[r2SCAN meta-GGA] YbRh (space group Pm-3m), (110) surface, ending in YbRh over YbRh: surface energy = 1.38 J m-2
[r2SCAN meta-GGA] Tl2TiO3 (space group Pnma), (101)-oriented surface, Tl-terminated, with Tl and O beneath: surface energy = 0.20 J m-2